First-principles data

compound; space group; case; functional; mean density of states in a window of roughly ±0.4 eV centred on EF [states/eV per atom]
Ca3InO (calcium indium oxide); Pm-3m; point defect Hf_Ca, substitution level 1/21; PBEsol; 0.496